Simulation summary

At the r²SCAN+rVV10 level, Ti(OiPr)4 adsorbed on chlorinated rutile TiO2(110), with 2.6 terminal Cl and 2.6 bridging Cl per nm² (coverage 0.44 per nm², intact) (remark: partly dissociated, with a bond stretched by over 18%; a bond of the surface opens) shows a slab deformation energy of 1.80 eV, an energy cost of distorting the adsorbate from its free geometry to its adsorbed geometry of 2.08 eV, an interaction energy (E_int) of the distorted fragments, adsorbate and surface of -5.61 eV and a nonlocal dispersion contribution to the adsorption energy of -1.06 eV.